Relaxed structures from a DFT study of interstitial Ti at the 90° Shockley partial in Si (Fd-3m)

They can include metastable forms and reference structures, such as a clean host or a free molecule. Learned potentials proposed many of the starting structures, and made any amorphous part.

The defect in the dipole's cell (Si576Ti, charge -1, net moment 1 μB), relaxed in r2SCAN:
577
Lattice="18.8433 -18.9121 -0.0004 21.0148 18.9121 -0.0003 0 0 15.3992" pbc="T T T"
Si 16.473 -12.982 0.031
Si 23.088 -12.991 0.042
Si 18.684 -12.197 0.031
Si 25.259 -12.155 0.039
Si 11.931 -9.856 0.026
Si 7.472 -6.664 0.046
Si 9.701 -5.793 0.043
Si 35.41 2.76 0.042
Si 30.728 5.781 0.041
Si 32.959 6.657 0.037
Si 26.254 9.047 0.002
Si 28.493 9.848 0.028
Si 15.152 12.204 0.028
Si 21.75 12.212 0.029
Si 17.337 13.008 0.024
Si 23.967 12.995 0.041
Si 21.018 -16.152 0.087
Si 16.594 -15.34 0.06
Si 9.692 -3.376 0.065
Si 5.068 -2.752 0.098
Si 31.746 -2.757 0.078
Si 38.013 -0.39 0.125
Si 35.785 0.416 0.134
Si 8.65 2.899 0.128
Si 30.767 3.354 0.052
Si 4.349 3.568 0.094
Si 17.244 15.358 0.06
Si 23.871 15.355 0.077
Si 19.426 16.159 0.071
Si 4.748 -0.394 0.246
Si 31.382 -0.422 0.228
Si 2.495 0.402 0.167
Si 9.091 0.62 0.528
Si 11.357 0.631 1.428
Si 15.736 -0.394 1.699
Si 26.354 -3.64 1.849
Si 13.142 -3.476 1.825
Si 19.888 -3.541 1.842
Si 15.441 -2.741 1.826
Si 22.121 -2.737 1.843
Si 28.852 -0.836 1.758
Si 22.387 -0.387 1.791
Si 17.995 0.399 1.768
Si 24.642 0.403 1.757
Si 18.28 2.75 1.825
Si 24.944 2.746 1.847
Si 11.776 2.914 1.787
Si 13.989 3.602 1.809
Si 20.517 3.551 1.843
Si 14.052 5.942 1.848
Si 21.937 -9.854 1.922
Si 15.299 -9.833 1.923
Si 28.52 -9.786 1.875
Si 17.528 -9.052 1.917
Si 24.129 -9.055 1.917
Si 30.73 -6.763 1.88
Si 17.554 -6.69 1.879
Si 24.133 -6.719 1.885
Si 26.332 -5.964 1.869
Si 13.079 -5.857 1.878
Si 19.784 -5.899 1.877
Si 32.893 -5.906 1.946
Si 28.585 -3.091 1.862
Si 27.24 3.476 1.862
Si 20.627 5.911 1.874
Si 27.33 5.855 1.897
Si 29.593 6.613 1.949
Si 16.254 6.72 1.869
Si 22.862 6.698 1.886
Si 9.688 6.809 1.866
Si 16.271 9.067 1.904
Si 22.895 9.061 1.918
Si 11.902 9.83 1.875
Si 25.129 9.84 1.931
Si 18.472 9.863 1.914
Si 18.433 12.218 1.948
Si 17.71 -16.144 2.001
Si 19.904 -15.352 2.005
Si 13.117 -13.003 1.966
Si 19.79 -12.998 1.964
Si 15.341 -12.2 1.954
Si 21.984 -12.205 1.962
Si 10.812 -9.035 1.952
Si 10.823 -6.628 1.956
Si 6.316 -5.893 1.976
Si 32.805 -3.556 1.997
Si 6.244 -3.519 2.012
Si 34.981 -2.759 1.987
Si 8.464 -2.652 2.025
Ti 30.171 1.12 1.997
Si 32.109 2.745 1.996
Si 5.445 2.768 2.031
Si 34.307 3.546 1.983
Si 7.572 3.664 2.04
Si 7.511 5.996 1.971
Si 29.608 9.02 1.953
Si 25.104 12.212 1.961
Si 20.635 13.004 1.959
Si 20.535 15.36 1.995
Si 22.734 16.15 2.009
Si 1.429 -0.4 2.086
Si 34.762 -0.398 2.075
Si 32.545 0.292 2.136
Si 39.043 0.41 2.067
Si 5.812 0.42 2.198
Si 8.09 -0.313 2.386
Si 12.372 -0.304 3.423
Si 14.664 0.408 3.599
Si 12.021 -2.647 3.742
Si 19.064 -0.397 3.704
Si 25.638 -0.4 3.696
Si 27.904 0.246 3.678
Si 21.313 0.409 3.72
Si 28.372 2.607 3.75
Si 14.995 2.753 3.725
Si 10.776 3.764 3.737
Si 18.635 -9.844 3.848
Si 25.222 -9.826 3.847
Si 14.165 -9.055 3.845
Si 20.847 -9.052 3.843
Si 27.418 -9.045 3.805
Si 14.191 -6.673 3.807
Si 20.869 -6.695 3.808
Si 27.413 -6.726 3.799
Si 29.637 -6.054 3.811
Si 16.444 -5.904 3.799
Si 23.079 -5.895 3.806
Si 29.643 -3.752 3.828
Si 16.542 -3.54 3.758
Si 23.172 -3.539 3.776
Si 18.8 -2.75 3.763
Si 25.386 -2.753 3.772
Si 21.598 2.759 3.769
Si 17.216 3.548 3.753
Si 23.859 3.545 3.781
Si 17.319 5.907 3.789
Si 23.966 5.907 3.809
Si 10.781 6.07 3.778
Si 19.536 6.704 3.802
Si 26.223 6.668 3.826
Si 12.999 6.75 3.777
Si 12.998 9.071 3.798
Si 19.565 9.063 3.834
Si 15.187 9.87 3.827
Si 21.783 9.85 3.847
Si 21.016 -16.155 3.94
Si 16.582 -15.346 3.925
Si 16.465 -12.988 3.889
Si 23.086 -12.994 3.894
Si 18.677 -12.203 3.884
Si 25.257 -12.159 3.89
Si 11.927 -9.863 3.873
Si 7.473 -6.665 3.895
Si 9.702 -5.794 3.892
Si 9.694 -3.376 3.914
Si 5.068 -2.753 3.949
Si 31.702 -2.706 3.895
Si 35.395 2.756 3.949
Si 30.75 3.33 3.91
Si 4.347 3.566 3.946
Si 30.714 5.76 3.869
Si 32.947 6.644 3.884
Si 26.253 9.049 3.855
Si 28.494 9.846 3.878
Si 15.144 12.213 3.86
Si 21.75 12.211 3.879
Si 17.33 13.017 3.875
Si 23.967 12.994 3.891
Si 17.231 15.37 3.917
Si 23.871 15.354 3.928
Si 19.416 16.163 3.923
Si 37.968 -0.389 3.993
Si 2.493 0.4 4.023
Si 35.715 0.404 4.041
Si 8.651 2.899 3.977
Si 4.747 -0.395 4.098
Si 31.092 -0.397 4.082
Si 9.096 0.62 4.377
Si 11.362 0.632 5.277
Si 28.985 -0.603 5.538
Si 15.735 -0.395 5.551
Si 17.994 0.4 5.623
Si 24.597 0.401 5.635
Si 11.778 2.915 5.636
Si 28.518 -9.793 5.726
Si 30.732 -6.79 5.732
Si 17.548 -6.695 5.731
Si 24.144 -6.706 5.734
Si 13.079 -5.858 5.728
Si 19.777 -5.904 5.729
Si 26.343 -5.936 5.72
Si 26.397 -3.604 5.7
Si 13.143 -3.476 5.675
Si 19.879 -3.545 5.696
Si 28.594 -2.892 5.708
Si 15.441 -2.741 5.676
Si 22.11 -2.742 5.698
Si 22.357 -0.39 5.656
Si 24.963 2.737 5.697
Si 18.278 2.75 5.677
Si 27.281 3.458 5.706
Si 13.992 3.603 5.658
Si 20.515 3.552 5.696
Si 27.342 5.843 5.74
Si 14.052 5.942 5.697
Si 20.626 5.911 5.725
Si 16.254 6.722 5.716
Si 22.861 6.698 5.738
Si 9.687 6.803 5.716
Si 16.27 9.07 5.747
Si 11.904 9.809 5.727
Si 13.092 -13.024 5.816
Si 19.79 -12.997 5.815
Si 15.318 -12.213 5.805
Si 21.985 -12.203 5.812
Si 21.94 -9.851 5.773
Si 15.291 -9.843 5.774
Si 17.52 -9.058 5.767
Si 10.813 -9.035 5.8
Si 24.132 -9.045 5.767
Si 10.823 -6.63 5.804
Si 6.317 -5.893 5.825
Si 32.884 -5.907 5.775
Si 32.796 -3.556 5.8
Si 34.959 -2.737 5.838
Si 34.183 3.52 5.846
Si 7.51 5.993 5.821
Si 29.601 6.604 5.795
Si 29.612 9.015 5.799
Si 22.894 9.061 5.768
Si 25.128 9.841 5.782
Si 18.471 9.863 5.761
Si 18.431 12.218 5.794
Si 25.105 12.212 5.811
Si 20.633 13.004 5.807
Si 20.53 15.36 5.843
Si 17.71 -16.144 5.858
Si 19.904 -15.352 5.858
Si 6.246 -3.52 5.861
Si 8.466 -2.653 5.874
Si 1.421 -0.403 5.938
Si 34.558 -0.394 5.94
Si 39.028 0.408 5.919
Si 31.963 2.656 5.871
Si 5.446 2.766 5.88
Si 7.572 3.661 5.89
Si 22.731 16.148 5.858
Si 32.236 0.304 6.022
Si 5.817 0.419 6.046
Si 8.094 -0.313 6.234
Si 12.373 -0.304 7.273
Si 27.921 0.299 7.44
Si 25.665 -0.394 7.543
Si 14.664 0.409 7.451
Si 27.412 -6.731 7.643
Si 29.631 -6.055 7.644
Si 29.629 -3.755 7.621
Si 16.54 -3.54 7.61
Si 23.177 -3.535 7.627
Si 18.797 -2.75 7.617
Si 25.393 -2.745 7.615
Si 12.021 -2.647 7.591
Si 19.058 -0.396 7.564
Si 21.306 0.41 7.587
Si 28.379 2.633 7.638
Si 14.995 2.754 7.576
Si 21.603 2.76 7.619
Si 17.216 3.55 7.604
Si 23.868 3.544 7.628
Si 10.776 3.762 7.587
Si 17.318 5.909 7.638
Si 10.781 6.068 7.629
Si 13 6.746 7.629
Si 16.457 -12.993 7.735
Si 23.087 -12.993 7.743
Si 18.672 -12.205 7.732
Si 25.257 -12.158 7.74
Si 11.926 -9.858 7.725
Si 18.634 -9.845 7.697
Si 25.222 -9.826 7.696
Si 14.164 -9.053 7.695
Si 20.847 -9.051 7.692
Si 27.417 -9.049 7.654
Si 7.474 -6.667 7.743
Si 14.19 -6.671 7.658
Si 20.872 -6.693 7.658
Si 16.443 -5.904 7.651
Si 23.083 -5.891 7.655
Si 9.702 -5.795 7.741
Si 30.713 5.781 7.737
Si 23.969 5.906 7.659
Si 19.536 6.704 7.653
Si 26.228 6.662 7.671
Si 32.945 6.654 7.737
Si 26.254 9.044 7.701
Si 13 9.065 7.652
Si 19.565 9.063 7.683
Si 21.783 9.849 7.697
Si 28.495 9.844 7.725
Si 15.186 9.871 7.67
Si 15.143 12.214 7.696
Si 21.75 12.21 7.727
Si 17.328 13.016 7.72
Si 23.968 12.992 7.741
Si 21.02 -16.154 7.788
Si 16.56 -15.352 7.77
Si 9.694 -3.377 7.763
Si 31.748 -2.856 7.777
Si 5.069 -2.754 7.797
Si 37.927 -0.391 7.83
Si 35.363 2.756 7.775
Si 8.652 2.898 7.827
Si 30.722 3.368 7.755
Si 4.35 3.567 7.795
Si 17.223 15.368 7.754
Si 23.872 15.352 7.776
Si 19.407 16.164 7.768
Si 4.753 -0.396 7.944
Si 2.501 0.401 7.863
Si 35.654 0.395 7.854
Si 31.268 -0.576 8.073
Si 9.096 0.619 8.227
Si 11.361 0.632 9.126
Si 29.055 -0.606 9.225
Si 15.734 -0.393 9.405
Si 26.423 -3.582 9.538
Si 13.142 -3.474 9.526
Si 19.884 -3.541 9.547
Si 28.639 -2.894 9.524
Si 15.44 -2.74 9.528
Si 22.117 -2.736 9.549
Si 22.38 -0.386 9.512
Si 17.992 0.401 9.48
Si 24.632 0.405 9.486
Si 18.28 2.752 9.528
Si 11.777 2.914 9.487
Si 13.99 3.602 9.509
Si 20.52 3.551 9.547
Si 14.053 5.94 9.549
Si 15.292 -9.841 9.623
Si 21.946 -9.844 9.621
Si 28.518 -9.792 9.575
Si 17.522 -9.056 9.617
Si 24.14 -9.036 9.616
Si 30.731 -6.78 9.576
Si 17.551 -6.693 9.58
Si 24.157 -6.692 9.582
Si 32.905 -5.956 9.643
Si 13.079 -5.856 9.578
Si 19.782 -5.901 9.579
Si 26.361 -5.92 9.565
Si 24.966 2.748 9.554
Si 27.27 3.477 9.563
Si 20.628 5.911 9.576
Si 27.336 5.855 9.6
Si 16.252 6.726 9.564
Si 22.865 6.695 9.59
Si 9.688 6.803 9.566
Si 16.268 9.075 9.595
Si 22.896 9.058 9.619
Si 11.901 9.816 9.575
Si 25.132 9.834 9.633
Si 18.471 9.863 9.609
Si 18.431 12.216 9.639
Si 17.708 -16.142 9.696
Si 19.903 -15.349 9.702
Si 13.094 -13.021 9.664
Si 19.792 -12.994 9.662
Si 15.32 -12.211 9.654
Si 21.988 -12.198 9.661
Si 10.811 -9.03 9.651
Si 10.823 -6.626 9.655
Si 6.318 -5.896 9.674
Si 32.841 -3.625 9.688
Si 6.246 -3.522 9.71
Si 34.98 -2.751 9.695
Si 8.466 -2.654 9.723
Si 39.036 0.41 9.737
Si 31.961 2.653 9.699
Si 5.449 2.767 9.729
Si 34.183 3.521 9.688
Si 7.574 3.662 9.739
Si 7.511 5.994 9.67
Si 29.595 6.623 9.652
Si 29.608 9.026 9.653
Si 25.106 12.207 9.661
Si 20.633 13.004 9.653
Si 20.529 15.36 9.687
Si 22.73 16.148 9.703
Si 1.425 -0.401 9.77
Si 34.617 -0.403 9.817
Si 32.321 0.304 9.948
Si 5.818 0.419 9.894
Si 8.094 -0.314 10.084
Si 12.368 -0.303 11.124
Si 28.074 0.294 11.243
Si 14.658 0.409 11.302
Si 12.019 -2.647 11.442
Si 19.069 -0.394 11.415
Si 25.762 -0.395 11.365
Si 21.323 0.409 11.44
Si 14.993 2.754 11.426
Si 10.776 3.762 11.438
Si 18.64 -9.839 11.546
Si 25.226 -9.821 11.545
Si 14.167 -9.048 11.544
Si 20.853 -9.046 11.541
Si 27.421 -9.041 11.503
Si 14.192 -6.668 11.507
Si 20.88 -6.688 11.507
Si 27.421 -6.721 11.492
Si 29.639 -6.04 11.492
Si 16.445 -5.901 11.5
Si 23.093 -5.884 11.503
Si 29.645 -3.734 11.466
Si 16.542 -3.537 11.46
Si 23.195 -3.528 11.472
Si 18.801 -2.747 11.467
Si 25.416 -2.736 11.456
Si 28.411 2.643 11.474
Si 21.606 2.76 11.474
Si 23.873 3.541 11.486
Si 17.212 3.553 11.451
Si 17.316 5.913 11.487
Si 23.97 5.904 11.515
Si 10.781 6.067 11.479
Si 12.999 6.747 11.479
Si 19.535 6.706 11.501
Si 26.23 6.658 11.534
Si 12.999 9.068 11.5
Si 19.564 9.064 11.532
Si 15.191 9.859 11.531
Si 21.782 9.851 11.544
Si 21.022 -16.153 11.632
Si 16.573 -15.344 11.614
Si 16.466 -12.985 11.582
Si 23.089 -12.991 11.591
Si 18.679 -12.199 11.581
Si 25.259 -12.155 11.589
Si 11.93 -9.851 11.574
Si 7.472 -6.664 11.596
Si 9.702 -5.794 11.593
Si 9.692 -3.377 11.614
Si 31.778 -2.87 11.635
Si 5.068 -2.754 11.645
Si 35.38 2.764 11.614
Si 30.743 3.38 11.599
Si 4.351 3.568 11.642
Si 30.724 5.791 11.584
Si 32.954 6.663 11.585
Si 26.255 9.042 11.559
Si 28.493 9.847 11.58
Si 15.155 12.196 11.57
Si 21.749 12.211 11.575
Si 17.338 13.006 11.572
Si 23.967 12.993 11.588
Si 17.239 15.356 11.609
Si 23.871 15.354 11.623
Si 19.42 16.161 11.618
Si 37.991 -0.388 11.667
Si 2.498 0.402 11.705
Si 35.754 0.414 11.684
Si 8.651 2.898 11.677
Si 4.75 -0.396 11.789
Si 31.367 -0.583 11.976
Si 9.093 0.619 12.078
Si 11.357 0.632 12.978
Si 29.145 -0.598 13.109
Si 15.731 -0.394 13.252
Si 17.988 0.402 13.323
Si 24.705 0.387 13.327
Si 11.777 2.914 13.337
Si 28.52 -9.791 13.424
Si 30.735 -6.776 13.424
Si 17.555 -6.688 13.429
Si 24.163 -6.686 13.432
Si 13.079 -5.856 13.428
Si 19.786 -5.897 13.426
Si 26.368 -5.91 13.414
Si 26.433 -3.569 13.387
Si 13.141 -3.475 13.376
Si 19.892 -3.538 13.394
Si 28.651 -2.877 13.372
Si 15.438 -2.74 13.377
Si 22.129 -2.735 13.394
Si 22.426 -0.389 13.352
Si 24.982 2.733 13.407
Si 18.275 2.753 13.374
Si 27.296 3.443 13.419
Si 13.989 3.603 13.36
Si 20.512 3.555 13.393
Si 14.051 5.943 13.4
Si 20.624 5.914 13.425
Si 16.254 6.721 13.419
Si 22.859 6.7 13.438
Si 9.688 6.805 13.415
Si 11.903 9.82 13.423
Si 17.721 -16.14 13.54
Si 19.912 -15.346 13.549
Si 13.109 -13.006 13.511
Si 19.797 -12.99 13.511
Si 15.332 -12.201 13.502
Si 21.992 -12.194 13.51
Si 15.298 -9.833 13.472
Si 21.95 -9.84 13.471
Si 17.528 -9.05 13.465
Si 10.813 -9.033 13.503
Si 24.144 -9.031 13.465
Si 10.823 -6.627 13.506
Si 6.316 -5.892 13.525
Si 32.907 -5.944 13.504
Si 34.989 -2.758 13.54
Si 32.003 2.664 13.529
Si 34.208 3.542 13.529
Si 27.351 5.834 13.456
Si 7.511 5.994 13.52
Si 29.605 6.615 13.505
Si 29.61 9.021 13.505
Si 16.271 9.068 13.454
Si 22.893 9.063 13.468
Si 25.127 9.842 13.482
Si 18.473 9.86 13.462
Si 18.435 12.213 13.494
Si 25.103 12.213 13.511
Si 20.637 13.003 13.505
Si 20.537 15.358 13.539
Si 32.835 -3.607 13.57
Si 6.244 -3.519 13.56
Si 8.464 -2.652 13.574
Si 1.44 -0.4 13.624
Si 34.737 -0.399 13.621
Si 39.059 0.414 13.593
Si 5.445 2.767 13.579
Si 7.572 3.662 13.589
Si 22.736 16.148 13.554
Si 5.811 0.419 13.743
Si 32.512 0.352 13.74
Si 8.088 -0.313 13.934
Si 12.368 -0.304 14.973
Si 28.151 0.252 15.164
Si 14.659 0.409 15.151
Si 27.421 -6.718 15.341
Si 29.643 -6.034 15.339
Si 16.446 -5.901 15.348
Si 29.657 -3.727 15.307
Si 16.543 -3.538 15.307
Si 23.197 -3.524 15.322
Si 18.802 -2.748 15.312
Si 25.421 -2.732 15.31
Si 12.019 -2.647 15.292
Si 19.07 -0.396 15.25
Si 25.792 -0.387 15.252
Si 21.325 0.407 15.265
Si 14.994 2.753 15.276
Si 21.599 2.759 15.312
Si 17.214 3.549 15.303
Si 23.861 3.543 15.32
Si 10.775 3.764 15.288
Si 17.318 5.908 15.339
Si 10.78 6.07 15.329
Si 12.998 6.752 15.329
Si 18.641 -9.837 15.395
Si 25.226 -9.821 15.394
Si 14.169 -9.049 15.394
Si 20.854 -9.045 15.391
Si 27.422 -9.039 15.351
Si 14.193 -6.669 15.357
Si 20.879 -6.686 15.355
Si 23.093 -5.883 15.353
Si 28.419 2.632 15.378
Si 23.967 5.906 15.357
Si 19.534 6.705 15.353
Si 26.225 6.664 15.371
Si 12.998 9.074 15.351
Si 19.565 9.064 15.385
Si 15.19 9.864 15.385
Si 21.782 9.852 15.396
